Computed values

We ran GGA-PBEsol on the (11-20) surface plane of hexagonal CuNi (P-6m2, no. 187) (t_film = 7.4 Å) and found that its mean distance to the closest neighbouring atom is 2.382 Å, its height difference between the highest and lowest nuclei in the film is 6.124 Å and its shortest interatomic distance is 2.323 Å. When the (100) surface of IrNiGe2 (Pmn21) (3.6 Å film) is calculated with GGA-PBE, the mean distance to the closest neighbouring atom is 2.414 Å, the height difference between the highest and lowest nuclei in the film is 2.580 Å and the shortest interatomic distance is 2.414 Å. We ran GGA-PBE on a (100) film of Ba2PdO3 (about 10 Å thick, with Pb for the outermost Ba) and found that its mean distance to the closest neighbouring atom is 2.198 Å, its geometric thickness (center to center of the outermost atoms) is 7.732 Å and its dNN between a substituted site and the rest of the film is 2.164 Å. We ran GGA-PBEsol on the (010) surface plane of monoclinic ordered Zr0.5Ti0.5N (C2/m, no. 12) (t_film = 4.7 Å) and found that its mean distance to the closest neighbouring atom is 2.101 Å, its height difference between the highest and lowest nuclei in the film is 3.019 Å and its shortest interatomic distance is 2.023 Å. We ran GGA-PBE on the (11-20) surface plane of rhombohedral NbTiCN (R3m, no. 160) (t_film = 4.6 Å) and found that its mean distance to the closest neighbouring atom is 2.089 Å, its height difference between the highest and lowest nuclei in the film is 3.186 Å and its shortest interatomic distance is 2.034 Å. When a sheet of tetragonal ordered Zn0.25Cd0.75Se (I-42m, no. 121) (1-layer) is calculated with PBE+D3(BJ), the mean distance to the closest neighbouring atom is 2.631 Å, the geometric thickness (center to center of the outermost atoms) is 3.110 Å and the cell length a is 6.180 Å. We ran r²SCAN on the (110) surface plane of half-Heusler FeTaSb (F-43m, no. 216) (t_film = 18.9 Å) (remark: doubtful) and found that its mean distance to the closest neighbouring atom is 2.514 Å, its height difference between the highest and lowest nuclei in the film is 17.11 Å and its shortest interatomic distance is 2.394 Å. When the (001) surface plane of monoclinic ordered Hf0.5Zr0.5O2 (P2_1, no. 4) (t_film = 15.8 Å) is calculated with GGA-PBE, the mean distance to the closest neighbouring atom is 2.061 Å, the height difference between the highest and lowest nuclei in the film is 15.07 Å and the shortest interatomic distance is 1.929 Å. When a sheet of monoclinic ordered Sb2Se0.5S2.5 (Cm, no. 8) (layer count 3) is calculated with PBE+D3(BJ), the mean distance to the closest neighbouring atom is 2.701 Å, the geometric thickness (center to center of the outermost atoms) is 25.02 Å and the mean spacing of neighbouring layers is 9.189 Å. When the (010) surface of SnGeO4 (P21/c) (9.3 Å film) is calculated with GGA-PBEsol, the mean distance to the closest neighbouring atom is 1.899 Å, the height difference between the highest and lowest nuclei in the film is 8.989 Å and the shortest interatomic distance is 1.825 Å. When a sheet of monoclinic Mo2WNbS8 (Pm, no. 6) (layer count 2) is calculated with PBE+D3(BJ), the mean distance to the closest neighbouring atom is 2.405 Å, the geometric thickness (center to center of the outermost atoms) is 9.077 Å and the mean spacing of neighbouring layers is 5.905 Å. When the (11-20) surface plane of B8 AlAs (t_film = 3.7 Å) is calculated with GGA-PBEsol, the mean distance to the closest neighbouring atom is 2.584 Å, the height difference between the highest and lowest nuclei in the film is 2.709 Å and the shortest interatomic distance is 2.584 Å. When a (11-20) film of ZrB2 (about 8 Å thick, with Sc for the outermost Zr) is calculated with GGA-PBEsol, the mean distance to the closest neighbouring atom is 1.979 Å, the geometric thickness (center to center of the outermost atoms) is 6.460 Å and the dNN between a substituted site and the rest of the film is 2.553 Å. We ran GGA-PBE on the (10-10) surface of RhCo2 (P-3m1) (9.0 Å film) and found that its mean distance to the closest neighbouring atom is 2.451 Å, its height difference between the highest and lowest nuclei in the film is 7.725 Å and its shortest interatomic distance is 2.362 Å. When the (010) surface plane of orthorhombic CsNC (Amm2, no. 38) (t_film = 17.2 Å) is calculated with r²SCAN, the mean distance to the closest neighbouring atom is 1.869 Å, the height difference between the highest and lowest nuclei in the film is 14.70 Å and the shortest interatomic distance is 1.170 Å. When the (10-11) surface plane of rhombohedral PdIr (R-3m, no. 166) (t_film = 7.1 Å) is calculated with GGA-PBE, the mean distance to the closest neighbouring atom is 2.660 Å, the height difference between the highest and lowest nuclei in the film is 6.487 Å and the shortest interatomic distance is 2.606 Å.